{"compound": "trigonal KSrBiI6", "space_group": "P312", "method": "DD-PBE0", "calculated smallest direct gap [eV]": 4.500}